First-principles data

Q: What does PBEsol give for the (010) surface of Ru2CoNi3Al6 (Cmmm) (6.2 Å film)?
A: The density of states within about 0.2 eV of the Fermi energy is 0.530 states/eV per atom.

Task: estimate the r2SCAN result for trigonal SnCuAuAg (P3m1).
Answer: density of states within about 0.2 eV of the Fermi energy 0.364 states/eV per atom and average Fermi velocity 9.681 10⁵ m/s

Task: estimate the PBE result for the rhombohedral TaSiC2 (11-20) surface (R3m) (8.0 Å thin film).
Answer: density of states within about 0.2 eV of the Fermi energy 0.242 states/eV per atom

Task: estimate the r²SCAN+rVV10 result for TiPdSi2 (Pmn21).
Answer: density of states within about 0.2 eV of the Fermi energy 0.371 states/eV per atom

Task: estimate the r2SCAN result for the rocksalt germanium carbide (001) surface (Fm-3m) (10.8 Å thin film).
Answer: density of states within about 0.2 eV of the Fermi energy 0.302 states/eV per atom

Task: estimate the r2SCAN result for tetragonal NiCoHfSi2 (I-4m2).
Answer: density of states within about 0.2 eV of the Fermi energy 0.716 states/eV per atom

Q: What does LDA give for a 2D form of rhombohedral YCl (yttrium monochloride) (R-3m) (N = 2 layers)?
A: The density of states within about 0.2 eV of the Fermi energy is 1.754 states/eV per atom.

Task: estimate the LDA result for monoclinic MoHfS4 (Pm).
Answer: density of states within about 0.2 eV of the Fermi energy 0.542 states/eV per atom

Experimentally, CoPd (phase not stated) has an ordered moment of 1.97 μB (for Co, neutron diffraction).
Q: What does PBE give for CoPd (R-3m)?
A: The density of states within about 0.2 eV of the Fermi energy is 1.105 states/eV per atom, the average Fermi velocity is 3.497 10⁵ m/s, the spin polarisation of the electronic states near the Fermi level is -75.62 % and the maximum atom-resolved spin moment is 1.898 Bohr magnetons.

Task: estimate the PBE result for the orthorhombic AlY2Si2 (100) surface (Immm) (12.2 Å thin film).
Answer: density of states within about 0.2 eV of the Fermi energy 0.603 states/eV per atom

Q: What does PBE give for the alpha-titanium (11-20) surface (5.9 Å thin film) (remark: doubtful)?
A: The density of states within about 0.2 eV of the Fermi energy is 1.248 states/eV per atom.

Task: estimate the WC result for the orthorhombic Ta2HfGe2Si4 (001) surface (C222) (6.7 Å thin film).
Answer: density of states within about 0.2 eV of the Fermi energy 0.850 states/eV per atom

Task: estimate the PBEsol result for a (11-20) thin film of NiPdCo (≈8 Å thick, Pd → Pt substitution at the outermost Pd sites).
Answer: density of states within about 0.2 eV of the Fermi energy 1.256 states/eV per atom, spin polarisation of the electronic states near the Fermi level -71.15 % and maximum atom-resolved spin moment 2.011 Bohr magnetons

Task: estimate the PBEsol result for the rhombohedral ordered Sn0.5Ge0.5Sb (11-20) surface (R3m) (7.3 Å thin film) (remark: doubtful).
Answer: density of states within about 0.2 eV of the Fermi energy 0.301 states/eV per atom

Q: What does r2SCAN give for a (100) thin film of SnGa (≈11 Å thick, Sn → Pb substitution at the outermost Sn sites)?
A: The density of states within about 0.2 eV of the Fermi energy is 0.532 states/eV per atom.

Task: estimate the RPBE result for the orthorhombic SnCuNi2 (100) surface (Ama2) (6.5 Å thin film).
Answer: density of states within about 0.2 eV of the Fermi energy 0.728 states/eV per atom